First-principles data

[MS-B86bl] ZrWMo2S8 (P-6m2) (remark: doubtful: it includes the strain energy of another functional's geometry): ΔHf = -0.80 eV atom⁻¹
[vdW-DF3-opt2] BiTiO3 (R-3c): DOS near EF (about ±0.2 eV) = 0.450 states/eV per atom
[DFT (PBEsol)] Pb2TcO4 (I4/mmm): optical reflectance for 589 nm light = 27.71 %, n at 589 nm = 2.773, k at 589 nm = 1.053, n at 193 nm = 1.855, k at 193 nm = 1.865
[HSE06 hybrid DFT] NiPtO4 (P-3m1), uniaxial [0001] strain of -2%: average electron effective mass = 1.10 m_e
[DD-r2SCANH] BeCd2Te3 (Cmc2_1), in the unit cell of BeHg2Te3: strong optical absorption onset E_onset at 10 μm⁻¹ = 3.450 eV, optical reflectance for 589 nm light = 22.57 %, n at 589 nm = 2.810, k at 589 nm = 0.000, n at 193 nm = 2.082, k at 193 nm = 2.531
[r2SCAN meta-GGA] B5P2AsSb2 (P1), P1 order with 67% unlike pairs: cell volume per atom = 14.4 A^3/atom
[r2SCAN+SOC] InGa2BSb4 (R3m), 4 GPa: cell volume per atom = 26.0 A^3/atom
[PBEsol+DMFT] CsRbMnCl4Br2 (I-4m2), on the lattice of CsKMnCl4Br2: maximum long-time d-shell magnetic moment in the paramagnetic phase = 3.299 μB, highest instantaneous on-site magnetic moment of the d electrons = 3.506 μB
[MACE-MPA-0 (machine-learned potential)] FePt4AgGa2 (P4/mmm) (remark: not the ground state): ΔHf = -0.38 eV atom⁻¹
[PBEsol+SOC] MnCo3Fe2Ni2 (P-4m2) (remark: not the ground state): net spin moment = 1.37 Bohr magnetons per atom
[r2SCAN meta-GGA] Zr8C4O (P-4m2): cell volume per atom = 15.8 A^3/atom
[rVV10+U] ordered Zn0.5Hg0.5S0.5Se0.5 (P3m1), ε_biax = -3% in the (10-10) plane: cell volume per atom = 24.4 A^3/atom
[SevenNet-l3i5 (machine-learned potential)] Au2GaSb2 (Cmc2_1) (remark: without LO-TO splitting): highest optical phonon frequency at Γ = 167 cm⁻¹
[MACE-MPA-0+D3(BJ) (machine-learned potential)] NbOBr2I (C2): ΔHf = -1.54 eV atom⁻¹
[LAK] high-temperature cubic Ni3Sn, 16 GPa: DOS near EF (about ±0.2 eV) = 0.614 states/eV per atom, mean Fermi velocity ⟨vF⟩ = 5.207 10⁵ m/s
[MACE-MPA-0 (machine-learned potential)] Li5CoSeO2 (P4/mmm): isotropic shear modulus μ (Hill approximation) = 30.05 GPa, Hill-averaged Young's modulus = 75.48 GPa, single-crystal elastic constant C11 = 93.88 GPa, single-crystal elastic constant C12 = 15.14 GPa, single-crystal elastic constant C13 = 38.80 GPa, single-crystal elastic constant C33 = 94.64 GPa